Computed values

With PET-OMat-S+D3(BJ) (machine-learned potential), we obtain for a sheet of SnPtS2Se2 (P2/m) (2 layers) a cleavage energy of 0.45 J/m2.

With MACE-MPA-0 (machine-learned potential), we obtain for molybdenum tetraphosphide (C2/c, monoclinic) a formation energy from the elements of -0.33 eV per atom.

With PBE, we obtain for a (0001)-oriented surface of HfZr3 (P63/mmc, hexagonal) (t_film = 10.2 Å) a workfunction of 4.48 eV.

With PBE+D3(BJ), we obtain for a two-dimensional crystal of SbGaSe2Te (R3m, rhombohedral) (number of layers: 1) a cleavage energy of 0.47 J/m2.

Calculations on Hf2ZrS6 (C2/m, monoclinic) with vdW-DF-C09 yield a harmonic mean of the directional hole effective masses of 0.578 m_e.

With PBE, we obtain for a (11-20)-oriented surface of zinc germanium nitride (P3m1, trigonal) (t_film = 9.5 Å) a VBM depth below vacuum of 5.08 eV.

Calculations on a neutral Se vacancy (V(Se)) (site 2 of 3) in Sb2SeTe2 (P1, triclinic) (pure-element reservoirs, 30-atom supercell) with PBE+D3 (remark: doubtful: it includes the strain energy of another functional's geometry) yield an E_form of 1.42 eV.

Calculations on a (110)-oriented surface of titania (anatase) (t_film = 4.0 Å) with PBE yield an average nearest-neighbor distance of 1.836 Å, a separation of the film's two opposite outermost atomic planes of 2.822 Å and a minimum atomic pair distance r_min of 1.795 Å.

Calculations on the (010) surface of SnGeN2 (Ima2) (7.8 Å film) with HSE06@PBE yield a VBM depth below vacuum of 5.02 eV.

Calculations on a (10-10)-oriented surface of hexagonal InGaO3 (P63/mmc, hexagonal) (t_film = 5.7 Å) with HSE06@PBE yield a theoretical electronic band gap of 3.06 eV. When bulk InGaO3 (β-Ga2O3 type, C2/m) is measured, the band gap is 3.3 eV (approximate).

With MACE-MPA-0+D3(BJ) (machine-learned potential), we obtain for ScBi2AlO6 (R3, rhombohedral) a B0 of 112 GPa.

With r²SCAN, we obtain for the (111) surface of C (Fd-3m) (16.5 Å film, hydrogen-capped) a surface energy referenced to the bulk and molecular H2 of -0.953 J/m2.

Calculations on a neutral F vacancy (V(F)) in cubic barium fluoride (Fm-3m, cubic) (cell size N_atoms = 24) with HSE06@PBE (remark: doubtful) yield a net μ_spin per cell of 1 Bohr magnetons.

With r²SCAN, we obtain for a neutral Si vacancy in Hf3Si2 (P4/mbm) (30-atom cell) a DOS within ~0.4 eV of EF of 0.681 states/eV per atom.

Calculations on a neutral S vacancy (site 2 of 6) in WMoS3Se (P3m1) (36-atom cell, from the pure elements) with MACE-MPA-0+D3(BJ) (machine-learned potential) yield an E_form of 3.60 eV.

With PBEsol, we obtain for MgZnO2 (C2/m, monoclinic) an atomic volume of 9.5 Å³ per atom.